Simulation summary

DD-PBE0 run on oxygen vacancy (V_O) in low-density amorphous InGaZnO4 (ρ = 4.75 g/cm³), 168-atom sample no. 8 (remark: a learned potential made the glass; not checked against measurements; corrected for the glass's own relaxation) finished: (+2/0) charge transition level below the conduction band minimum, between the most stable site of each charge state = 0.78 eV